Compound & Case & Theory & Remark & Result \\
\hline
clean GaN(0001) with N adatoms, strained by +1.5% in its plane & reaction 2 N (adatoms) → N2(g) (desorption of a group V dimer) at two adatoms in neighbouring hollows (bare N and bare N), not counting the cost of moving one adatom there from the 2×2 pattern, 1.08 nm² cell & transition-state theory on rev-vdW-DF2//r2SCAN+rVV10 & not checked against measurements; a spin crossing wasn't calculated; its electronic state is in doubt & log₁₀ of the first-order rate constant for barrier crossing at 700 °C, in s⁻¹ 1.2; log₁₀ of the first-order rate constant for barrier crossing at 900 °C, in s⁻¹ 3.3; log₁₀ of the first-order rate constant for barrier crossing at 1100 °C, in s⁻¹ 4.9 \\
H:Si(001)-2×1 & reaction Ga(CH3)3(g) + H* → Ga(CH3)2* + CH4(g) (exchange with a surface group; the two bonds swap partners) at a surface Si atom, 2.36 nm² cell & transition-state theory on r2SCAN+rVV10 & not checked against measurements & log10(k$_f$/s⁻¹) at 800 °C starting from the adsorbed pre-reaction complex 7.1; log10(k$_f$/s⁻¹) at 1000 °C starting from the adsorbed pre-reaction complex 7.9 \\